a free-standing HfO2 slab (parent phase: polar orthorhombic Pca21, orientation: (001), cation layers: 6) (polar axis ∥ c, per 1×2 cell of 52 Å²: 2 OH⁻ on the positive face, 2 H⁺ on the negative face, 2 Nd-for-Hf substitutions, 1 O vacancy, with Nd in the surface cation layer at the negative end of the polarization) was studied in LDA on r2SCAN+rVV10 geometries (remark: the same calculation in r2SCAN+rVV10 missed its lab check; the doped film is only metastable with the dopants in the middle), where its segregation energy from the film's middle (negative if favorable) equals -0.559 eV per Nd.